According to ωB97M-V//PBE0-D3(BJ), the gas-phase reaction SiH3(NEtMe) → SiH2(NEtMe) + H has a bond strength as the dissociation enthalpy at T = 298 K of 374.4 kJ/mol, a Gibbs free energy of reaction at 298 K and 1 bar of 340 kJ/mol, a Gibbs free energy of reaction at 500 K and 1 bar of 316 kJ/mol and a Gibbs free energy of reaction at 700 K and 1 bar of 290 kJ/mol.
According to DFT-LDA, O-deficient orthorhombic Pca2_1 HfO2 with uncompensated vacancies on 4.69% of the O sites (zero stress, Hf32O61 supercell, homogeneous switching with the polar and spacer layers exchanging roles) (remark: the same calculation in r2SCAN+rVV10 missed its lab check; real films switch at far lower fields) has an E_c (intrinsic, max. path slope, forward) of 19.2 MV/cm and an intrinsic coercive field from max. dE/dP along the path, backward switching of 12.9 MV/cm.
At the LAK on r2SCAN geometries level, an O atom (bonded to 2 In and 2 Zn at 1.98 to 2.20 Å) in amorphous InGaZnO4 (pristine structure from quench run 4) (remark: such values missed their lab check; a learned potential made the glass) shows a C_Q (e²qQ/h) of ¹⁷O of -1.85 MHz.
According to r2SCAN+rVV10 on rescaled rev-vdW-DF2 geometries, W substituting for one Al atom at a depth of 4.3 Å in Al/Rh-terminated RhAl(110) (remark: the same calculation in rev-vdW-DF2 missed its lab check on pure metals) has a W-for-Al substitution energy vs. solid tungsten and aluminum of 3.62 eV.